Calculated properties

When an O atom (neighbours Ga at 1.82 Å (which has 4 O), Ga at 1.93 Å (5 O), Ga at 2.01 Å (5 O)) in amorphous ternary oxide containing indium and gallium in a mole ratio of 1 to 2 (defect-free, melt-quenched sample 5, broadened by 1 eV, energy scale aligned to the experimental peak of ZnO) is calculated with r2SCAN with half a core hole (remark: such values missed their lab check; a learned potential made the glass), the onset of the O K-edge absorption (where the cross-section reaches 0.25 Mb) is 532.74 eV, the centroid of the O K-edge absorption (over 528 to 548 eV) is 539.27 eV, the peak energy of the O K-edge absorption (1st of 2 peaks) is 534.7 eV and the peak energy of the O K-edge absorption (2nd of 2 peaks) is 541.3 eV.